DFT results

| formula | symmetry | functional | result |
|---|---|---|---|
| Ti4RuAlN2 | P-6m2 | PET-MAD-S 1.6 (machine-learned potential) | Hill shear modulus 99.85 GPa; VRH Young's modulus 251.6 GPa; C11 332.4 GPa; C12 73.92 GPa; C13 102.9 GPa; C33 349.3 GPa |
| CsLiSO4 | F-43m | SevenNet-0 (machine-learned potential) | Hill shear modulus 15.18 GPa; VRH Young's modulus 40.04 GPa; C11 50.49 GPa; C12 30.16 GPa; C44 19.85 GPa; isotropic Poisson ratio (VRH) 0.319 |
| K2AuCl4 | P4/mmm | optB88-vdW | Hill shear modulus 9.56 GPa; VRH Young's modulus 24.12 GPa; C11 35.03 GPa; C12 10.52 GPa; C13 8.57 GPa; C33 27.66 GPa |
| Cs4KClI4 | Immm | MACE-MPA-0 (machine-learned potential) | Hill shear modulus 4.37 GPa; VRH Young's modulus 11.33 GPa; largest normal-mode wavenumber at the simulation cell's Brillouin-zone center 124.6 cm^-1; isotropic Poisson ratio (VRH) 0.295; longitudinal sound velocity vl (polycrystalline) 2.086 km s⁻¹; transverse sound velocity vt of the polycrystalline aggregate 1.125 km s⁻¹ |
| Mg4CoNiO6 | C2/m | MACE-MPA-0 (machine-learned potential) | Hill shear modulus 100.6 GPa; VRH Young's modulus 252.0 GPa; largest normal-mode wavenumber at the simulation cell's Brillouin-zone center 547.3 cm^-1; energy of mixing ΔE_mix (reference states: Mg2NiO3 and Mg2CoO3, both in space group P-3m1) 5.933 meV atom⁻¹; isotropic Poisson ratio (VRH) 0.253; longitudinal sound velocity vl (polycrystalline) 8.312 km s⁻¹ |
| MgScRu | P-62m | GGA-PBEsol | Hill shear modulus 31.14 GPa; VRH Young's modulus 84.87 GPa; C11 145.9 GPa; C12 100.6 GPa; C13 79.46 GPa; C33 126.4 GPa |
| GaB3As2PSb | Cm | GGA-PBEsol | Hill shear modulus 81.94 GPa; VRH Young's modulus 197.0 GPa; isotropic Poisson ratio (VRH) 0.202; Vickers hardness (empirical model) 12.37 GPa; longitudinal sound velocity vl (polycrystalline) 6.494 km s⁻¹; transverse sound velocity vt of the polycrystalline aggregate 3.967 km s⁻¹ |
| ScZnGaAl | Pmmm | SevenNet-l3i5 (machine-learned potential) | Hill shear modulus 33.58 GPa; VRH Young's modulus 87.85 GPa; isotropic Poisson ratio (VRH) 0.308; longitudinal sound velocity vl (polycrystalline) 4.888 km s⁻¹; transverse sound velocity vt of the polycrystalline aggregate 2.574 km s⁻¹; θD from elastic constants 333.5 K |
| Ca2PtO4 | Pbam | vdW-DF-cx | Hill shear modulus 62.01 GPa; VRH Young's modulus 160.0 GPa; isotropic Poisson ratio (VRH) 0.290; longitudinal sound velocity vl (polycrystalline) 5.707 km s⁻¹; transverse sound velocity vt of the polycrystalline aggregate 3.105 km s⁻¹ |
| CdSn2Se3 | P-3m1 | MACE-MPA-0 (machine-learned potential) | Hill shear modulus 17.06 GPa; VRH Young's modulus 45.95 GPa; C11 70.28 GPa; C12 38.50 GPa; C13 40.69 GPa; C33 68.41 GPa |
| Li2Sr2BrCl5 | P1 | GGA-PBEsol | Hill shear modulus 9.94 GPa; VRH Young's modulus 25.38 GPa; isotropic Poisson ratio (VRH) 0.277; longitudinal sound velocity vl (polycrystalline) 3.275 km s⁻¹; transverse sound velocity vt of the polycrystalline aggregate 1.820 km s⁻¹ |
| RbCsMgCl4 | I4mm | GGA-PBEsol | Hill shear modulus 9.98 GPa; VRH Young's modulus 25.88 GPa; C11 42.17 GPa; C12 11.11 GPa; C13 11.55 GPa |
| BTeF | P3m1 | PET-MAD-S 1.6+D3(BJ) (machine-learned potential) | Hill shear modulus 23.96 GPa; VRH Young's modulus 58.01 GPa; C11 132.7 GPa; C12 28.32 GPa; C13 2.85 GPa; C33 35.56 GPa |
| BaAsH | P2_1/m | PET-OMat-S (machine-learned potential) | Hill shear modulus 14.89 GPa; VRH Young's modulus 38.05 GPa; isotropic Poisson ratio (VRH) 0.277; longitudinal sound velocity vl (polycrystalline) 3.315 km s⁻¹; transverse sound velocity vt of the polycrystalline aggregate 1.840 km s⁻¹; θD from elastic constants 203.8 K |
| Sc3AlN4 | Cmmm | GGA-PBEsol | Hill shear modulus 159.8 GPa; VRH Young's modulus 385.9 GPa; isotropic Poisson ratio (VRH) 0.207; longitudinal sound velocity vl (polycrystalline) 10.04 km s⁻¹; transverse sound velocity vt of the polycrystalline aggregate 6.101 km s⁻¹; θD from elastic constants 915.5 K |
| Pd4AuIn | C2/m | PET-MAD-S 1.6 (machine-learned potential) | Hill shear modulus 42.84 GPa; VRH Young's modulus 116.9 GPa; isotropic Poisson ratio (VRH) 0.364; longitudinal sound velocity vl (polycrystalline) 3.974 km s⁻¹; transverse sound velocity vt of the polycrystalline aggregate 1.838 km s⁻¹; θD from elastic constants 244.1 K |
| Mg3Hf2TiIr3Ga3 | Imm2 | MACE-MPA-0+D3(BJ) (machine-learned potential) | Hill shear modulus 50.52 GPa; VRH Young's modulus 138.7 GPa; largest normal-mode wavenumber at the simulation cell's Brillouin-zone center 371.2 cm^-1; energy of mixing ΔE_mix (reference states: MgTiIrGa and MgHfIrGa, both in space group F-43m) -2.302 meV atom⁻¹; isotropic Poisson ratio (VRH) 0.373; longitudinal sound velocity vl (polycrystalline) 4.710 km s⁻¹ |
| LaClBrI | R3m | PET-MAD-S 1.6+D3(BJ) (machine-learned potential) | Hill shear modulus 6.03 GPa; VRH Young's modulus 16.78 GPa; C11 62.05 GPa; C12 56.00 GPa; C13 13.06 GPa; C33 18.41 GPa |
| Sc3Ni2Cd | P4/mmm | SevenNet-l3i5 (machine-learned potential) | Hill shear modulus 24.83 GPa; VRH Young's modulus 67.88 GPa; C11 133.5 GPa; C12 69.03 GPa; C13 70.21 GPa; C33 93.41 GPa |
| InGaAlBAs4 | I-4 | PET-OMAD-S (machine-learned potential) | Hill shear modulus 39.08 GPa; VRH Young's modulus 99.73 GPa; C11 112.1 GPa; C12 56.77 GPa; C13 55.77 GPa; C33 107.4 GPa |
| Tl3SbSe3 | R3m | PET-OMAD-S (machine-learned potential) | Hill shear modulus 8.75 GPa; VRH Young's modulus 23.33 GPa; C11 36.46 GPa; C12 13.47 GPa; C13 19.48 GPa; C33 31.44 GPa |
| LuInS2 | R3m | PET-OMAD-S (machine-learned potential) | Hill shear modulus 23.74 GPa; VRH Young's modulus 61.20 GPa; C11 68.60 GPa; C12 28.77 GPa; C13 34.23 GPa; C33 119.0 GPa |
| Ca3YLu2Ni6 | Cmmm | PET-OMat-S (machine-learned potential) | Hill shear modulus 28.11 GPa; VRH Young's modulus 72.93 GPa; isotropic Poisson ratio (VRH) 0.297; longitudinal sound velocity vl (polycrystalline) 3.868 km s⁻¹; transverse sound velocity vt of the polycrystalline aggregate 2.078 km s⁻¹; θD from elastic constants 257.2 K |
| Cu4SO3 | I-42m | MACE-MPA-0 (machine-learned potential) | Hill shear modulus 14.45 GPa; VRH Young's modulus 41.58 GPa; largest normal-mode wavenumber at the simulation cell's Brillouin-zone center 464.2 cm^-1; energy of mixing ΔE_mix (reference states: CuO and CuS, both in space group P42/mmc) 51.25 meV atom⁻¹; isotropic Poisson ratio (VRH) 0.439 |